DFT results

C16 RhZr2 | hybrid DFT (HSE06) | formation energy: -0.66 eV per atom
tetragonal CuInSn (P4/nmm) | vdW-DF3-opt1 (remark: doubtful: it includes the strain energy of another functional's geometry) | formation energy: -0.01 eV per atom